DFT results

r2SCAN meta-GGA gives SrCu₂GeO₄ (P3₂21, no. 154) a median optical transition energy E_med of 6.663 eV.

rev-vdW-DF2 gives AlB3N3P (P-6m2) a median optical transition energy E_med of 4.685 eV.

MN15-L gives Li₄CdN₂ (C2/m, no. 12) (-1.2% (0001) biaxial strain) a median optical transition energy E_med of 3.802 eV.

GGA-PBEsol predicts that InNbP₂O₈ (C2/m, no. 12) has a median optical transition energy E_med of 6.024 eV.

r2SCAN meta-GGA gives aluminum tetraoxycarbide (Al₄CO₄) (Cmc2₁, no. 36) (under +2.25% shear between [010] and [100]) a median optical transition energy E_med of 9.774 eV, an E_strain of 1.262 meV atom⁻¹ and a shear stress of 1.499 GPa.

WC predicts that CaPbTe₂ (P4/mmm, no. 123) has a median optical transition energy E_med of 2.229 eV.

HSE06+BSE predicts that CaPbC₂O₆ (R3̄, no. 148) has a median optical transition energy E_med of 7.722 eV.

GGA-PBEsol gives In₄AlP₄Sb (Imm2, no. 44) (under 4 GPa) a median optical transition energy E_med of 3.978 eV.

TASK gives Ba₂BiSbO₆ (Cm, no. 8) a median optical transition energy E_med of 7.548 eV.

r2SCAN meta-GGA predicts that Mg₆Cd₂Zn₄Te₃Se₉ (Pm, no. 6) (using the Mg₆Cd₂Zn₄Te₃S₉ cell parameters) has a median optical transition energy E_med of 5.925 eV.

r2SCAN meta-GGA predicts that Pb₂SeS₃ (Pmc2₁, no. 26) has a median optical transition energy E_med of 3.657 eV.

r2SCAN+rVV10 gives MgAl₂GeO₆ (R3̄, no. 148) a median optical transition energy E_med of 13.13 eV.